DFT results

* RbGa3O5 (R-3c): DFT (r2SCAN) bulk modulus 158 GPa
* CdZn(NH2)F3 (Pmn21): hybrid DFT (HSE06) net moment 0.0 μB per atom
* Re4OsN (P-6m2): DFT (r2SCAN) shear modulus 231 GPa, Young's modulus 585 GPa
* (21-2) Ni2IrPt2Cu9Ga2 surface (P2/m): DFT (r2SCAN) (remark: on (21−2), next to Ir) barrier to splitting gaseous CH4 in r2SCAN 0.32 eV, barrier to splitting adsorbed CH4 in r2SCAN 0.40 eV, transition-state energy for splitting CH4 in r2SCAN 0.32 eV
* Sc3Si2S (Pmmn), (001) surface: DFT (r2SCAN) work function 3.2 eV
* SrBi7Cu7RuO8Se8 (Pm): DFT (r2SCAN) energy of formation -0.8 eV per atom
* (20-1) LaNb2O6 surface (C2/m): DFT (r2SCAN) surface energy 0.6 J/m²
* MgInAlTe4 (I-4): the study of doping limits (r2SCAN+rVV10, against HSE06's band edges) p-type doping limit above the valence-band top 0.80 eV, n-type doping limit below the conduction-band bottom 0.48 eV, lower doping limit 0.48 eV
* inverse spinel NiFe2O4 (Imma): hybrid DFT (HSE06) theoretical least direct gap 3.00 eV
* Sc3HfP4 (Cmmm): DFT (r2SCAN) theoretical band gap 0.0 eV
* FeCoNiGa (F-43m), (111) surface: DFT (r2SCAN) surface energy 2.3 J/m²
* PbZn11Te8Se4 (P1): r2SCAN+rVV10 energy of formation -0.6 eV per atom